Calculated properties

transition-state theory with Eckart tunneling on PW6B95-D3(BJ)//ωB97X-D3(BJ) predicts that the gas-phase silylation Mo(N(CH3)2)4 + Si2H6 → Mo(N(CH3)2)3(SiH3) + SiH3N(CH3)2 (remark: not checked against measurements; needs a change of spin, so may be far slower; another path may be far faster) has a log10 of the rate constant in cm³ molecule⁻¹ s⁻¹ (100 °C, singlet path, high-pressure limit) of -23.8, a log10 of the rate constant in cm³ molecule⁻¹ s⁻¹ (200 °C, singlet path, high-pressure limit) of -22.1, a log10 of the rate constant in cm³ molecule⁻¹ s⁻¹ (300 °C, singlet path, high-pressure limit) of -21.0 and a log10 of the rate constant in cm³ molecule⁻¹ s⁻¹ (400 °C, singlet path, high-pressure limit) of -20.1.
transition-state theory with Eckart tunneling on ωB97M-V//ωB97X-D3(BJ) predicts that the gas-phase protolysis TiBr3F + HF → TiBr2F2 + HBr (remark: this method missed its lab check on rates) has a log10 of the rate constant in cm³ molecule⁻¹ s⁻¹ (100 °C, high-pressure limit) of -17.5, a log10 of the rate constant in cm³ molecule⁻¹ s⁻¹ (200 °C, high-pressure limit) of -16.6, a log10 of the rate constant in cm³ molecule⁻¹ s⁻¹ (300 °C, high-pressure limit) of -16.0 and a log10 of the rate constant in cm³ molecule⁻¹ s⁻¹ (400 °C, high-pressure limit) of -15.5.
transition-state theory with Eckart tunneling on PW6B95-D3(BJ)//ωB97X-D3(BJ) predicts that the gas-phase reaction of Nb(N(CH3)2)5 with atomic hydrogen to form Nb(CH3NCH2)(N(CH3)2)4 and H2 (remark: not checked against measurements) has a log10 of the rate constant in cm³ molecule⁻¹ s⁻¹ (100 °C, high-pressure limit) of -10.8, a log10 of the rate constant in cm³ molecule⁻¹ s⁻¹ (200 °C, high-pressure limit) of -10.7, a log10 of the rate constant in cm³ molecule⁻¹ s⁻¹ (300 °C, high-pressure limit) of -10.6 and a log10 of the rate constant in cm³ molecule⁻¹ s⁻¹ (400 °C, high-pressure limit) of -10.5.
transition-state theory with Eckart tunneling on r2SCAN-D4//ωB97X-D3(BJ) predicts that the gas-phase protolysis Rh(CH2CHCH2)3 + CH3C(O)OH → Rh(CH2CHCH2)2(CH3C(O)O) + CH3CHCH2 (remark: the same calculation in ωB97M-V missed its lab check on rates; part of the path wasn't followed, so the barrier may be higher) has a log10 of the rate constant in cm³ molecule⁻¹ s⁻¹ (100 °C, high-pressure limit) of -20.8, a log10 of the rate constant in cm³ molecule⁻¹ s⁻¹ (200 °C, high-pressure limit) of -19.8, a log10 of the rate constant in cm³ molecule⁻¹ s⁻¹ (300 °C, high-pressure limit) of -19.0 and a log10 of the rate constant in cm³ molecule⁻¹ s⁻¹ (400 °C, high-pressure limit) of -18.5.
transition-state theory with Eckart tunneling on PW6B95-D3(BJ)//ωB97X-D3(BJ) predicts that the gas-phase ligand exchange MoO2(acac)2 + SiH2Cl2 → MoO2(acac)Cl + SiH2ClOC(CH3)(CHC(CH3)(O)) (acac: acetylacetonate) (remark: not checked against measurements; part of the path wasn't followed, so the barrier may be higher) has a log10 of the rate constant in cm³ molecule⁻¹ s⁻¹ (100 °C, high-pressure limit) of -27.2, a log10 of the rate constant in cm³ molecule⁻¹ s⁻¹ (200 °C, high-pressure limit) of -24.8, a log10 of the rate constant in cm³ molecule⁻¹ s⁻¹ (300 °C, high-pressure limit) of -23.2 and a log10 of the rate constant in cm³ molecule⁻¹ s⁻¹ (400 °C, high-pressure limit) of -22.1.
transition-state theory with Eckart tunneling on PW6B95-D3(BJ)//ωB97X-D3(BJ) predicts that the gas-phase oxidative addition of N2H4 to Rh(CH2CHCH2)(CO) to form Rh(CH2CHCH2)(NH2)2(CO) (remark: the same calculation in ωB97M-V missed its lab check on rates; spin-contaminated; may be far slower at low pressure) has a log10 of the rate constant in cm³ molecule⁻¹ s⁻¹ (100 °C, high-pressure limit) of -24.5, a log10 of the rate constant in cm³ molecule⁻¹ s⁻¹ (200 °C, high-pressure limit) of -22.4, a log10 of the rate constant in cm³ molecule⁻¹ s⁻¹ (300 °C, high-pressure limit) of -21.0 and a log10 of the rate constant in cm³ molecule⁻¹ s⁻¹ (400 °C, high-pressure limit) of -19.9.
transition-state theory with Eckart tunneling on PBE0-D3(BJ)//ωB97X-D3(BJ) predicts that the gas-phase activation of SiH2Cl2 by Ir(Me-amd)(CO)2 to give the oxidative addition product IrH(Me-amd)(SiHCl2)(CO)2 (Me-amd: N,N'-dimethylacetamidinate) (remark: the same calculation in ωB97M-V missed its lab check on rates; may be far slower at low pressure) has a log10 of the rate constant in cm³ molecule⁻¹ s⁻¹ (100 °C, high-pressure limit) of -18.3, a log10 of the rate constant in cm³ molecule⁻¹ s⁻¹ (200 °C, high-pressure limit) of -17.7, a log10 of the rate constant in cm³ molecule⁻¹ s⁻¹ (300 °C, high-pressure limit) of -17.3 and a log10 of the rate constant in cm³ molecule⁻¹ s⁻¹ (400 °C, high-pressure limit) of -17.0.
transition-state theory with Eckart tunneling on r2SCAN-D4//ωB97X-D3(BJ) predicts that the reaction GeH4(g) + SiH2Cl2(g) → GeH3SiHCl2(g) + H2(g) (remark: not checked against measurements) has a log10 of the rate constant in cm³ molecule⁻¹ s⁻¹ (100 °C, high-pressure limit) of -45.9, a log10 of the rate constant in cm³ molecule⁻¹ s⁻¹ (200 °C, high-pressure limit) of -39.0, a log10 of the rate constant in cm³ molecule⁻¹ s⁻¹ (300 °C, high-pressure limit) of -34.4 and a log10 of the rate constant in cm³ molecule⁻¹ s⁻¹ (400 °C, high-pressure limit) of -31.1.
transition-state theory with Eckart tunneling on CCSD(T)//ωB97X-D3(BJ) (ωB97X-V for some structures) gives the protonolysis reaction MoH2(O)Cl2(g) + H2(g) → MoH3(O)Cl(g) + HCl(g) (remark: the same calculation in ωB97M-V missed its lab check on rates; its basis overbinds saddles with such heavy atoms, so the barrier is probably too low) a log10 of the rate constant in cm³ molecule⁻¹ s⁻¹ (100 °C, high-pressure limit) of -30.3, a log10 of the rate constant in cm³ molecule⁻¹ s⁻¹ (200 °C, high-pressure limit) of -26.4, a log10 of the rate constant in cm³ molecule⁻¹ s⁻¹ (300 °C, high-pressure limit) of -24.0 and a log10 of the rate constant in cm³ molecule⁻¹ s⁻¹ (400 °C, high-pressure limit) of -22.2.
transition-state theory with Eckart tunneling on PBE0-D3(BJ)//ωB97X-D3(BJ) predicts that the gas-phase ligand-exchange reaction Ti(CH3)Cl3 + AlH(CH3)2 → TiHCl3 + Al(CH3)3 (remark: not checked against measurements; overstated, as the saddle lies below the reactants) has a log10 of the rate constant in cm³ molecule⁻¹ s⁻¹ (100 °C, high-pressure limit) of -14.0, a log10 of the rate constant in cm³ molecule⁻¹ s⁻¹ (200 °C, high-pressure limit) of -14.3, a log10 of the rate constant in cm³ molecule⁻¹ s⁻¹ (300 °C, high-pressure limit) of -14.5 and a log10 of the rate constant in cm³ molecule⁻¹ s⁻¹ (400 °C, high-pressure limit) of -14.6.
transition-state theory with Eckart tunneling on PW6B95-D3(BJ)//ωB97X-D3(BJ) predicts that the reaction NiCl2 + HN(CH3)2 → Ni(N(CH3)2)Cl + HCl in the gas phase (remark: the same calculation in ωB97M-V missed its lab check on rates; the pair may be trapped as a complex) has a log10 of the rate constant in cm³ molecule⁻¹ s⁻¹ (100 °C, high-pressure limit) of -20.2, a log10 of the rate constant in cm³ molecule⁻¹ s⁻¹ (200 °C, high-pressure limit) of -18.7, a log10 of the rate constant in cm³ molecule⁻¹ s⁻¹ (300 °C, high-pressure limit) of -17.6 and a log10 of the rate constant in cm³ molecule⁻¹ s⁻¹ (400 °C, high-pressure limit) of -16.9.
transition-state theory with Eckart tunneling on PBE0-D3(BJ)//ωB97X-D3(BJ) gives the gas-phase protolysis Ti(NH2)2CpCl + NH3 → Ti(NH2)3Cp + HCl (remark: the same calculation in ωB97M-V missed its lab check on rates; a lower saddle may exist) a log10 of the rate constant in cm³ molecule⁻¹ s⁻¹ (100 °C, high-pressure limit) of -26.6, a log10 of the rate constant in cm³ molecule⁻¹ s⁻¹ (200 °C, high-pressure limit) of -23.6, a log10 of the rate constant in cm³ molecule⁻¹ s⁻¹ (300 °C, high-pressure limit) of -21.6 and a log10 of the rate constant in cm³ molecule⁻¹ s⁻¹ (400 °C, high-pressure limit) of -20.2.